{"formula": "reaction Al(CH3CH(CH3)O)(N(CH3)2)2* → Al(CH3CH(CH3)O)(N(CH3)2)* + N(CH3)2* on Al-terminated γ-TiAl(110)", "xc": "r2SCAN+rVV10//rev-vdW-DF2", "remark": "this method puts whole depositions too far uphill; the slab's lower magnetic state isn't used", "ΔEr (each adsorbed species calculated separately) [eV]": 0.22}
{"formula": "zincblende ZnS", "sg": "F-43m, #216", "case": "phosphorus-on-sulfur substitution, lowest-energy configuration for each charge state", "xc": "DFT (r2SCAN)", "remark": "not checked against measurements", "minimum principal component of the elastic dipole tensor for q = 0 (positive = expansive) [eV]": -1.2, "intermediate eigenvalue of the elastic dipole tensor in charge state 0 (positive for lattice expansion) [eV]": 1.7, "maximum eigenvalue of the elastic dipole tensor Pij for q = 0 (positive = expansive) [eV]": 1.7}
{"formula": "W_Ga-H complex near the a-Al2O3/a-InGaZnO4 interface", "case": "distance from interface 1 into the amorphous InGaZnO4: 0.5 Å", "xc": "hybrid DFT (HSE06)", "remark": "one site in one model; the passivant doesn't stay bonded at the defect; this method missed its lab check", "isotropic 183W hyperfine splitting constant of the atom bearing the most spin density, in the +3 charge state [MHz]": -129.7}
{"formula": "bare W(110)", "case": "O atom (in C5O5W; bonded to C, and to 2 W of the surface) of the adsorbed product of the step W(CO)6 → W(CO)5* + CO*, coverage 0.88 per nm²", "xc": "r2SCAN ΔSCF on r2SCAN+rVV10 geometries", "remark": "its lab check passed, but had no case like this; the product may have lower forms", "O 1s core-electron binding energy (CEBE) from EF on a scale anchored to one measured line [eV]": 531.34}
{"formula": "Rh", "sg": "Fm-3m, #225", "case": "free-standing (111) nanofilm (thickness 1.1 nm), 5 atomic planes, ordered array of 8 Cl adatoms per nm² on the upper surface", "xc": "RPBE on rescaled r2SCAN geometries", "remark": "this method missed its lab check on elements' work functions", "average work function of the top and bottom surfaces [eV]": 4.98}
{"formula": "amorphous In-Ga-Zn-O (In:Ga:Zn = 1:1:2)", "case": "In atom (neighbours O at 2.03, 2.14, 2.18, 2.23, 2.26 and 2.55 Å; nearest metal Ga at 2.86 Å; 4.3 Å from the defect) at an O vacancy (charge +1; the missing O was bonded to 2 Ga and 1 Zn; nearest metals Ga at 1.5 Å, Ga at 1.8 Å, Zn at 2.0 Å, In at 3.2 Å and Zn at 3.2 Å)", "xc": "LAK on r2SCAN geometries", "remark": "a learned potential made the glass; the structure isn't a minimum in HSE06; this form is never the stable one in HSE06", "l = 0 component of the spin population in the atom's PAW augmentation sphere [electrons]": 0.002, "p-electron spin moment of the atom within its PAW sphere [electrons]": 0.000, "d spin density integrated over the atom's PAW sphere [electrons]": 0.001}
{"formula": "PdSrGe3", "sg": "I4mm, #107", "case": "r2SCAN-optimized geometry", "xc": "DFT (r2SCAN)", "ρλ along the a axis at constant λ [×10⁻¹⁶ Ω m²]": 13.6, "(ρ₀λ)_c, constant mean free path [×10⁻¹⁶ Ω m²]": 20.7, "ρλ (constant λ, from direction-averaged σ) [×10⁻¹⁶ Ω m²]": 15.4}
{"formula": "homogeneous gas reaction in which InF3 and Zn(C2H5)2 swap ligands to yield In(C2H5)F2 and Zn(C2H5)F", "xc": "ωB97X-D3(BJ)", "interatomic distance R(In-C) of the newly created bond in the first product [Å]": 2.12, "MBO of the newly formed In–C bond in product 1": 1.04, "q_In (Hirshfeld, product 1) [e]": 0.78, "new Zn–F bond length in the second product [Å]": 1.76, "second-product Mayer bond order for the newly created Zn–F bond": 0.79, "partial atomic charge of zinc in the second product (Hirshfeld method) [e]": 0.56}
{"formula": "the reaction Mo(HF)(NH)* → Mo(NH)* + HF* on Mo/N-terminated β-Mo2N(001)", "xc": "harmonic transition-state theory on r2SCAN+rVV10//rev-vdW-DF2", "remark": "the same calculation in rev-vdW-DF2 missed its lab check on barriers; the program warned about an electronic state", "log10 of the site-normalized backward rate constant in s⁻¹ at unit coverages, 300 °C": 11.2}
{"formula": "gas-phase reaction BiMe2(SiH3) → BiMe2 + SiH3", "xc": "PBE0-D3(BJ)", "remark": "not checked against measurements", "ΔH_diss(298 K) of the bond [kJ/mol]": 218.0, "entropy of reaction at 298 K and 1 bar [J/(mol K)]": 152}
{"formula": "(100) facet of CoSi, Co/Si-terminated, with adsorbed CO", "case": "lateral cell area: 1.17 nm²", "xc": "rev-vdW-DF2", "electron work function at a surface coverage of 11.9 nm⁻² [eV]": 5.91, "mean Bader charge per adsorbate at 11.9 per nm² [e]": -0.35}
{"formula": "reaction H2* + F* → HF* + H* on Mo(110) precovered with 8.0 O per nm²", "case": "lateral cell area: 1.12 nm²", "xc": "harmonic transition-state theory on rev-vdW-DF2", "remark": "this method missed its lab check on clean surfaces' barriers", "base-10 logarithm of the per-site forward rate constant in s⁻¹ at 200 °C and unit coverages": 1.7, "base-10 logarithm of the per-site forward rate constant in s⁻¹ at 300 °C and unit coverages": 3.2, "base-10 logarithm of the per-site forward rate constant in s⁻¹ at 400 °C and unit coverages": 4.2, "log10 of the site-normalized backward rate constant in s⁻¹ at unit coverages, 300 °C": 9.5}
{"formula": "atomic O adsorbed on Si-terminated CoSi2(111) precovered with 16.1 Si per nm²", "case": "lateral cell area: 1.12 nm²", "xc": "r2SCAN+rVV10//rev-vdW-DF2", "remark": "the same calculation in rev-vdW-DF2 missed its lab check on clean surfaces", "formation energy referenced to gas-phase H2O and H2 [eV]": -0.35, "change in adsorption energy relative to the clean surface (positive = weaker binding) [eV]": -0.22}
{"formula": "ZrO2:Sc (Pca2₁, 6.25% cation-site substitution, 1.56% of O sites vacant for charge balance)", "case": "Zr30Sc2O63 SQS (one configuration), (001) film strained biaxially by -1%, collective polarization reversal, anions crossing the cation planes, Pbcm-mediated", "xc": "HSE06 on r2SCAN+rVV10 geometries", "computed band gap (at the transition state) [eV]": 4.78}
{"formula": "m-HfO2", "case": "yttrium-on-hafnium substitution complexed with a nitrogen-on-oxygen substitution, charge +4, at a 3-fold site of O, C1 symmetry, local vibrational mode: the 2nd highest of 3, mainly a stretch of O-N", "xc": "DFT (r2SCAN)", "remark": "its lab check passed, but had no case like this", "isotopic shift in harmonic frequency on replacing the defect's ¹⁴N with ¹⁵N [cm⁻¹]": -24.6, "Δω_harm (¹⁶O → ¹⁸O at an O site 1.28 Å from the defect N) [cm⁻¹]": -22.6}
{"formula": "rhombohedral perovskite AlLaO3", "case": "aluminum vacancy defect, charge -3, atom: O with 1 Al at 1.81 Å and 4 La at 2.39 to 2.73 Å, 2.1 Å from the defect", "xc": "r2SCAN ΔSCF", "remark": "such values missed their lab check", "O 1s BE shift vs. pristine crystal [eV]": -1.20, "initial-state contribution to the O 1s core-level shift relative to the perfect crystal [eV]": -1.03, "final-state term of the O 1s CLS (referenced to the defect-free bulk) [eV]": -0.17}
{"formula": "TiSi2", "sg": "Cmcm", "case": "Si vacancy", "xc": "RPBE", "remark": "the same calculation in r2SCAN missed its lab check on diffusion in compounds", "c-axis diffusion activation energy Q, E_f + Em, stoichiometric composition at 300 °C [eV]": 1.07}
{"formula": "self-trapped hole center in the peroxide configuration (q = +2) in a-InGaZnO4 (quench rate 270 K ps⁻¹)", "case": "on atoms within a few Å of an O site at the top of the valence band, originally bonded to Ga at 1.82 Å, Zn at 1.86 Å, In at 2.24 Å, Fermi level at the conduction band minimum, against the perfect film", "xc": "hybrid DFT (HSE06)", "remark": "a learned potential made the glass; not checked against measurements, and a related check on crystals missed; one site in one model", "formation energy at charge +2 [eV]": 3.80}
{"formula": "aqueous [Al(C6H4NO2)(H2O)4]²⁺ ion", "case": "octahedral, singlet, ligand bound by 1 carboxyl O and 1 ring N; ligand, in any protonation state: picolinate", "xc": "ωB97M-V/SMD//B3LYP-D4 with 12 explicit outer waters", "summed IAO partial charge of the outer waters [e]": 0.63}
{"formula": "bare Ru(0001)", "case": "reaction tBuCOOH → C5H9O2* + H* (by C-H scission; tBuCOOH = pivalic acid), 1.01 nm² cell, gas at 10 Pa", "xc": "transition-state theory on rev-vdW-DF2//r2SCAN+rVV10", "remark": "this method missed its lab check on sticking probabilities; assumes that the H is carried off; with estimated vibrations", "log10 of the net rate per site in s⁻¹ at 150 °C, ignoring competing reactions": 2.1, "log10 of the net rate per site in s⁻¹ at 250 °C, ignoring competing reactions": 1.7, "log10 of the net rate per site in s⁻¹ at 350 °C, ignoring competing reactions": 1.4, "log10 of the net rate per site in s⁻¹ at 450 °C, ignoring competing reactions": 1.2}
{"formula": "Mo5Si3(100) surface", "sg": "I4/mcm, #140", "case": "outer planes as cut: Si2/Mo2/Mo2Si2/Mo2 at depths of 0.0/0.9/1.6/2.4 Å, axes: 9.7 × 9.7 × 4.9 Å", "xc": "RPBE//rev-vdW-DF2", "remark": "not checked against measurements", "E_vac − EF [eV]": 4.82}
{"formula": "amorphous In-Ga-Zn-O (In:Ga:Zn = 1:3:2)", "case": "Ga atom (with a share of the trapped electrons; neighbours O at 1.88, 1.90 and 1.98 Å; nearest metal Ga at 2.57 Å; 1.41 Å from the defect) at an O vacancy (charge 0; the missing O was bonded to 3 Ga; nearest metals Ga at 1.4 Å, Ga at 1.7 Å, Ga at 1.9 Å, Zn at 3.5 Å and Zn at 3.5 Å)", "xc": "LAK ΔSCF on r2SCAN geometries", "remark": "not checked against measurements; a learned potential made the glass", "Ga 2p core-level binding energy shift relative to the Ga average in the defect-free film [eV]": -0.10}
{"formula": "the gas-phase dissociative ionization e⁻ + Mo(MeCp)(NO) → Mo(MeCp) + NO⁺ + 2 e⁻", "xc": "B2GP-PLYP-D3(BJ)//ωB97X-D3(BJ)", "remark": "not checked against measurements; a ground state's spin is unsure; spin-contaminated", "thermochemical threshold at 0 K [eV]": 12.69}
{"formula": "the aqueous equilibrium [Zn(H2O)6]²⁺ + CN⁻ ⇌ [Zn(CN)(H2O)5]⁺ + H2O", "case": "ligand, in any protonation state: cyanide", "xc": "ωB97M-V/SMD//B3LYP-D4 with 12 explicit outer waters", "remark": "this method missed its lab check; the method's mean absolute error on like measurements is 1.8 log units", "common logarithm of the equilibrium binding constant at 25 °C": 6.9, "standard Gibbs free energy of reaction at 25 °C [kJ/mol]": -39.1}